CHCHCHCHCCC* on Mo(110); rev-vdW-DF2; net Bader charge on the adsorbate -2.48 e; work function change on adsorption (one adsorbate per 1.12 nm²) -0.45 eV; highest harmonic wavenumber of the adsorbate 3056 cm-1
SiMe3(NMe2) adsorbed on bare wurtzite ZnO(10-10), associative (non-dissociative) adsorption at 0.75 nm⁻²; RPBE-D3//r²SCAN+rVV10 (remark: not checked against measurements); adsorption energy (negative if bound) -1.64 eV
bare NiSi (010) substrate (Pnma axes, b < a, c), surface Ni atom (bonded to 5 Si, and to Zr of the adsorbate; 1.3 Å below the adsorbate-free surface's top heavy atom) beside intact adsorbed ZrCl4, coverage 0.89 × 10¹⁴ cm⁻²; PBEsol ΔSCF on r²SCAN+rVV10 geometries (remark: its lab check passed, but had no case like this; the thin slab distorts; the surface is metastable, as it has a lower form; a bond of the surface opens); core-level Ni 2p3/2 binding-energy shift (relative to the substrate's own line) -0.46 eV
gas-phase dissociation HfCpH2 → HfCpH + H; B2GP-PLYP-D3(BJ)//ωB97X-D3(BJ) (remark: not checked against measurements; a ground state's spin is unsure; a structure keeps a stray imaginary mode); bond dissociation energy at 0 K 3.09 eV
isolated Sb⁰–Tl⁰ atom pair, lowest state found, E(AB) − E(A) − E(B); scalar-relativistic PBE0 (remark: not checked against measurements; lacks spin-orbit coupling, which matters here); interaction energy (2 Å apart) 3.773 eV; interaction energy (2.2 Å apart) 0.855 eV; interaction energy (2.4 Å apart) -0.654 eV; interaction energy (2.6 Å apart) -1.230 eV
H_i in a-In-Ga-Zn-O (In:Ga:Zn = 1:3:6), site-averaged, EF at the CBM, relative to ½H2; hybrid DFT (HSE06) (remark: a learned potential made the glass; not checked against measurements; some of its traps are shallow in r2SCAN, and may ionise in a larger cell); formation energy (charge -1) 0.40 eV
surface step Ta(CH3)3Cl2* + Al* ⟶ Ta(CH3)3Cl* + AlCl* on Al3Ta(110) terminated by Al; optB88-vdW//rev-vdW-DF2 (remark: this method puts whole depositions too far uphill; an adsorbed state has a lower form, perhaps behind a barrier); reaction energy (each species adsorbed separately) -1.38 eV
non-crystalline InGaZnO4, Ga atom (bonded to 4 O; 3.92 Å from the defect) at an O vacancy holding one H (charge -1; as H on metal; the missing O was bonded to 1 In, 1 Ga and 1 Zn; nearest metals Ga at 1.4 Å, In at 1.7 Å, Zn at 2.2 Å, Zn at 3.3 Å and In at 3.5 Å); HSE06 on r²SCAN geometries (remark: such values missed their lab check; a learned potential made the glass; metals trap two of the electrons, and in HSE06 such forms are almost never as stable as charge +1); quadrupole coupling C_Q of ⁷¹Ga 22.7 MHz
one indium atom on an unsupported 1H-WSe2 monolayer with two neighbouring columns of selenium removed; r²SCAN+rVV10 (remark: not checked against measurements; the highest hop lies on one face, not in the crossing; leaving the opening costs more); barrier to pass through the sheet from where it lands 0.99 eV
wurtzite Ga0.75Sc0.25N with Al on 8.33% of the cation sites, stress-free, one quasi-random Ga32Sc12Al4N48 cell; r²SCAN+rVV10; mean Born effective charge of Ga (perpendicular to c) 2.68 e; mean Born effective charge of Ga (along c) 2.78 e; mean Born effective charge of Al (perpendicular to c) 2.68 e; mean Born effective charge of Al (along c) 2.79 e; mean Born effective charge of Sc (perpendicular to c) 3.01 e; mean Born effective charge of Sc (along c) 3.30 e
bixbyite In2O3; HSE06 (partly with r²SCAN force constants) + Boltzmann transport (3- and 4-phonon scattering) (remark: not checked against measurements); lattice thermal conductivity at 300 K (isotopically pure) 12.8 W/(m K)
a-InGaZnO (In:Ga:Zn = 5:1:6), Zn atom (bonded to 4 O; to 5 O without the defect; 3.46 Å from the defect) at interstitial H (charge -1; as a hydroxyl; nearest metals In at 2.6 Å, In at 2.7 Å, In at 2.7 Å, Zn at 2.8 Å and Ga at 2.9 Å); LAK on r²SCAN geometries (remark: such values missed their lab check; a learned potential made the glass; metals trap two of the electrons, and in HSE06 such forms are almost never as stable as charge +1; includes a lasting rearrangement of the glass); quadrupole coupling C_Q of ⁶⁷Zn 24.6 MHz
the gas-phase ion-pair formation e⁻ + Ni(CO)2(NMe3) → Ni(CO)2⁻ + NMe3⁺ + e⁻; ωB97M-V//ωB97X-D3(BJ) (remark: not checked against measurements; the double hybrid and the other functionals disagree); thermochemical threshold energy at 0 K 8.24 eV
6-atom tin cluster supported on bare β-Mo2N(001), no reaction with the surface; RPBE (remark: the same calculation in r2SCAN+rVV10 missed its lab check); energy of the heaped or upright form less the flat-lying form 0.09 eV
a-Ga-Zn-O (cation ratio Ga:Zn = 2:1), Ga atom (bonded to 5 O; 2.88 Å from the defect) at interstitial H (charge -1; as a hydroxyl; nearest metals Ga at 2.4 Å, Zn at 2.4 Å, Ga at 2.7 Å, Ga at 2.9 Å and Ga at 2.9 Å); HSE06 on r²SCAN geometries (remark: such values missed their lab check; a learned potential made the glass; metals trap two of the electrons, and in HSE06 such forms are almost never as stable as charge +1; includes a lasting rearrangement of the glass; the sign means little, as η is near 1); quadrupole coupling C_Q of ⁷¹Ga 18.4 MHz
hydroxylated (010) surface of β-Ga2O3 with terminal and bridging OH densities of 5.8 and 5.8 nm⁻², respectively, reaction O-H* + TiCl4 → O-TiCl3* + HCl (first ligand exchange), in-plane supercell area 1.37 nm²; RPBE//r²SCAN+rVV10 (remark: not checked against measurements; other bonds change too); reaction energy (from the separated reactants to the separated products) 0.08 eV; reaction energy (from the separated reactants to the adsorbed products, before desorption) 0.23 eV; desorption energy of the gaseous product -0.14 eV
glassy SiO2, one Kr atom, lowest-energy interstitial site of one cell, centre 3.05 Å from the nearest pristine host atom, shortest contact with the host Kr···O 3.13 Å; r²SCAN on r²SCAN+rVV10 geometries (remark: not checked against measurements; a learned potential made the glass); solution energy (from the free gas, negative if bound) 0.08 eV
Si(100)-(2×1), with one H on each dimer atom, C atom (in C3H7Cl2Si; bonded to 2 H and 2 C) of the adsorbed product of the step Si-H* + Si(nPr)Cl3 → Si-Si(nPr)Cl2* + HCl, coverage 0.85 per nm²; HSE06 ΔSCF on r²SCAN+rVV10 geometries (remark: its lab check passed, but had no case like this; the product may have lower forms); core-level C 1s binding energy (from the vacuum level of the adsorbate-free surface, calibrated to one measured line) 289.51 eV
gas-phase dissociative ionization e⁻ + SeHEt → SeH⁺ + C2H5 + 2 e⁻; r²SCAN-D4//ωB97X-D3(BJ) (remark: not checked against measurements); thermochemical threshold energy at 0 K 12.25 eV
bare, unpassivated (100) MgO, W atom (bonded to 6 C, and to Mg of the surface) of intact adsorbed W(CO)6, coverage 0.71 × 10¹⁴ cm⁻²; r²SCAN+rVV10; shortest bond length W-C 2.00 Å; longest bond length W-C 2.28 Å; bond length W-Mg (to the surface) 3.40 Å; height above the adsorbate-free surface's top heavy atom 3.3 Å
gaseous PH2(CF3), name: (trifluoromethyl)phosphine; ωB97X-D3(BJ); Hirshfeld charge on the P atom 0.09 e; Hirshfeld charge on each H atom 0.01 e; Hirshfeld charge on the trifluoromethyl ligand -0.11 e
interstitial O at the coincidence interface of tetragonal MoSi2(110) with N-terminated WC-type TaN(0001), one solute atom per 0.71 nm², matched at 4:9 surface cells, rotated by 0.1°, TaN strained by 2.8% and 2.5%; DFT (r2SCAN) (remark: not checked against measurements; an idealized interface, with no sites tried inside the TaN; the fracture surfaces are metastable; the host has moments that may be an artifact); free-surface segregation energy from an interstitial site in bulk MoSi2 (negative if bound) (solute on the TaN fracture surface) -5.21 eV
clean Ru(0001) surface, reaction Ru(dmbd)(CO)3 → C9H9O3Ru* + H* (by C-H scission; Ru(dmbd)(CO)3 = tricarbonyl(2,3-dimethylbutadiene)ruthenium) at a full inhibitor layer of 3-hexyne (bound by hexyne → C6H9* + ½ H2; 3.2 per nm²), less one molecule per cell,, 1.57 nm² supercell, gas pressure 10 Pa; transition-state theory on optB88-vdW//r²SCAN+rVV10 (remark: not checked against measurements; with estimated vibrations); Arrhenius activation energy of the reaction from the adsorbed state (250 °C) 1.44 eV; log10 of the rate constant of the reaction from the adsorbed state in s⁻¹ (250 °C) -2.1; log10 of the reaction probability per collision (250 °C) -15.2
Ir (space group Fm-3m), substrate-free layer, 1.77 nm thick, parallel to the (110) plane, 13 monolayers, 300 K, transport along [1-10]; PBEsol + non-self-consistent spin-orbit coupling on rescaled r²SCAN geometries (remark: not checked against measurements); ballistic conductance per width 31.5 G₀/nm; ballistic conductance per cross-sectional area 1.38 ×10¹⁵ S/m²; ratio to the bulk's ballistic conductance per area 0.713; ratio to the bulk's conductivity (at the same constant relaxation time) 0.524
wurtzite GaN (space group P6_3mc), substitutional nickel impurity at the gallium site (NiGa), neutral charge state, spin magnetic moment 3 μB; hybrid DFT (HSE06); distance from Ni to N (the 4 nearest N) 1.94 Å; stretching force constant between Ni and N (the 4 nearest N) 6.5 eV/Å²
4H-SiC, carbon-oxygen pair (C_i–O_i), 4H polytype, charge -1, spin 1/2, about Cs symmetry, nucleus: Si with 4 C at 1.76 to 1.89 Å, 1.76 Å from the atom with the most spin; hybrid DFT (HSE06); net spin on the atom (in its Voronoi cell) 0.012 electrons; net s spin on the atom (in its PAW sphere) -0.003 electrons; net p spin on the atom (in its PAW sphere) -0.009 electrons; net d spin on the atom (in its PAW sphere) 0.013 electrons
fluorinated α-Al2O3(0001) with 15.3×10¹⁴ F/cm², reaction Al* + 3 F* + Hacac(g) → Al vacancy + AlF2(acac)(g) + HF(g) at a top Al atom (originally bonded to 3 O and 3 F), 1.37 nm² slab cell; rev-vdW-DF2//r²SCAN+rVV10 (remark: r2SCAN+rVV10 missed its lab check on which materials etch); overall reaction energy per atom removed 2.97 eV
the reaction SiHCl3* → SiHCl2* + Cl* on Cu(111); harmonic transition-state theory on optB88-vdW//rev-vdW-DF2 (remark: the same calculation in rev-vdW-DF2 missed its lab check on barriers); log10 of the forward rate constant in s⁻¹ (200 °C) 4.7; log10 of the forward rate constant in s⁻¹ (300 °C) 6.1; log10 of the forward rate constant in s⁻¹ (400 °C) 7.1; log10 of the backward rate constant in s⁻¹ (300 °C, per site at unit coverages) 2.4; log10 of the reaction probability per collision from the gas (300 °C) -5.9
a-InGaZnO (In:Ga:Zn = 2:2:1), O atom (bonded to 4 In; 2.94 Å from the defect) at interstitial H (charge +1; as a hydroxyl; nearest metals In at 2.6 Å, Ga at 2.6 Å, In at 2.7 Å, Ga at 2.7 Å and Ga at 3.0 Å); DFT (r2SCAN) (remark: not checked against measurements; a learned potential made the glass; without the cell's charged background, about 0.2 eV higher per unit of positive charge; with the core hole its sign may differ); initial-state O 1s binding-energy shift (relative to its element's mean in the defect-free film) 0.11 eV; initial-state O 1s binding-energy shift (relative to the same atom without the defect) 0.17 eV
the gas-phase dissociative ionization e⁻ + Zr(O)H → ZrO + H⁺ + 2 e⁻; CCSD(T)//ωB97X-D3(BJ) (remark: not checked against measurements; some of this molecule's thresholds have a large triples correction; a ground state's spin is unsure); thermochemical threshold energy at 0 K 16.29 eV
amorphous HfF4, reaction Hf* + 4 F* + Hhfac(g) → Hf vacancy + HfF3(hfac)(g) + HF(g) at a top Hf atom (originally bonded to 6 F), 1.39 nm² cell; ωB97M-V//r²SCAN+rVV10 (remark: r2SCAN+rVV10 missed its lab check on which materials etch; one site of one small amorphous model); overall reaction energy per atom removed 2.88 eV
gaseous Al(vinyl), name: vinylaluminium; PBE0-D3(BJ)//ωB97X-D3(BJ) (remark: not checked against measurements); vertical ionization energy 7.81 eV; adiabatic ionization energy 7.69 eV